First-principles data

Within r²SCAN molecular dynamics, the recoil ejection of W from the surface of W(110)-(2×1)-O, 0.5 ML O in threefold hollow sites (kick along the outward normal to W, 10 W-W and 2 W-O bonds to the surface, 1.14 Å below the highest atom, 1.13 nm² cell at 0 K, one trajectory at 14.23 eV recoil) is found to have a peak magnitude of the restoring force acting on the W recoil of 5.55 eV/Å, a height gained by the tungsten atom at the force maximum of 0.47 angstrom, a polar ejection angle θ as the W clears the surface of 40 degrees, a kinetic energy of W parallel to the surface at the moment of escape of 0.32 eV, a kinetic energy of the substrate when W clears the surface of 1.52 eV and a maximum substrate atom displacement at the moment of W escape of 0.84 angstrom.